[HSE06 hybrid DFT] N_O near the a-HfO2/a-InGaZn4O7 interface, mixed Ga/Zn coordination (1 Ga, 2 Zn), 4.0 Å inside a-InGaZn4O7 from interface 2 (remark: one site in one model; the glass itself may hold the carrier; not converged with the cell's size; this method missed its lab check; includes rebonding): vertical level above valence band of amorphous InGaZn4O7 (charge 0 to -1) = 3.29 eV, relaxation energy after the vertical transition (charge 0 to -1) = 1.19 eV, vertical level above valence band of amorphous InGaZn4O7 (charge -1 to 0) = 0.77 eV, relaxation energy after the vertical transition (charge -1 to 0) = 1.33 eV, mass-weighted displacement ΔQ between the charge states (0/-1) = 10.1 amu^½ Å